Simulation summary

Q: What does WC give for tetragonal Sc<sub>3</sub>PdGa<sub>2</sub> [P4/mmm]?
A: The density of states N(E) averaged over approximately E<sub>F</sub> ± 0.4 eV is 0.597 states/eV per atom.

Q: What does HSE06 give for a substitutional mercury impurity at the gold site (Hg<sub>Au</sub>) (12-fold site) in hexagonal Au<sub>7</sub>Cu<sub>2</sub> [P-62m] (1 out of 21)?
A: The density of states N(E) averaged over approximately E<sub>F</sub> ± 0.4 eV is 0.242 states/eV per atom.

Q: What does TM give for a neutral Ge vacancy (next to 2 Ge, 2 Ir and 4 Ni) in IrNiGe2 [Pmc21] (32-atom cell)?
A: The density of states N(E) averaged over approximately E<sub>F</sub> ± 0.4 eV is 0.430 states/eV per atom.

Task: estimate the HSE06 result for monoclinic BaAu<sub>12</sub> [C2/m].
Answer: density of states N(E) averaged over approximately E<sub>F</sub> ± 0.4 eV 0.205 states/eV per atom

Q: What does PBEsol give for a substitutional zirconium impurity at the titanium site (Zr<sub>Ti</sub>) (next to 5 C and 1 N) in tetragonal TiHfCN [P4mm] (1 out of 12)?
A: The density of states N(E) averaged over approximately E<sub>F</sub> ± 0.4 eV is 0.287 states/eV per atom.

Q: What does r2SCAN+SOC give for a neutral Ta vacancy in TaCuGe [Pnma] (24-atom cell)?
A: The density of states N(E) averaged over approximately E<sub>F</sub> ± 0.4 eV is 0.326 states/eV per atom.

Task: estimate the PBEsol result for rhombohedral Ti<sub>3</sub>CrCuTe<sub>8</sub> [R3m].
Answer: density of states N(E) averaged over approximately E<sub>F</sub> ± 0.4 eV 0.484 states/eV per atom, spin polarisation of the electronic states near the Fermi level -1.18 %, largest on-site spin moment 2.808 μ_B and E<sub>mix</sub> (ref. Ti<sub>4</sub>CuTe<sub>8</sub> and Cr<sub>4</sub>CuTe<sub>8</sub>, both F-43m) -4.272 meV per atom

Task: estimate the LAK result for Zr6Al2P [P-62m].
Answer: density of states N(E) averaged over approximately E<sub>F</sub> ± 0.4 eV 0.810 states/eV per atom

Task: estimate the HISS result for a substitutional hafnium impurity at the niobium site (Hf<sub>Nb</sub>) in hexagonal NbCu<sub>2</sub> [P6/mmm] (1 out of 12) (remark: doubtful).
Answer: density of states N(E) averaged over approximately E<sub>F</sub> ± 0.4 eV 0.232 states/eV per atom

Q: What does HSE06 give for As substituting for Ge in Hf3Ta2Ge3 [P63/mcm] (1 in 12)?
A: The density of states N(E) averaged over approximately E<sub>F</sub> ± 0.4 eV is 0.430 states/eV per atom.

Q: What does r2SCAN+rVV10 give for Al substituting for Ni (next to 1 Co, 1 Ge, 7 Ni and 4 Si) in CoNi7Si2Ge2 [Pm] (1 in 14)?
A: The density of states N(E) averaged over approximately E<sub>F</sub> ± 0.4 eV is 0.445 states/eV per atom.

Q: What does PBEsol give for a substitutional zirconium impurity at the aluminum site (Zr<sub>Al</sub>) in B2 cobalt monoaluminide [Pm-3m] (1 out of 16)?
A: The density of states N(E) averaged over approximately E<sub>F</sub> ± 0.4 eV is 0.548 states/eV per atom.

Q: What does optB88-vdW give for monoclinic HfZrTa<sub>2</sub>Se<sub>8</sub> [C2/m]?
A: The density of states N(E) averaged over approximately E<sub>F</sub> ± 0.4 eV is 0.386 states/eV per atom.

Q: What does PBEsol give for monoclinic YPd<sub>2</sub>Zn<sub>5</sub> [C2/m]?
A: The density of states N(E) averaged over approximately E<sub>F</sub> ± 0.4 eV is 0.417 states/eV per atom.

Q: What does HSE06 give for In6N3PAs2 [P31m]?
A: The density of states N(E) averaged over approximately E<sub>F</sub> ± 0.4 eV is 0.098 states/eV per atom.

Q: What does HISS give for orthorhombic Nb<sub>5</sub>Ru<sub>6</sub>Pt [Immm]?
A: The density of states N(E) averaged over approximately E<sub>F</sub> ± 0.4 eV is 0.390 states/eV per atom.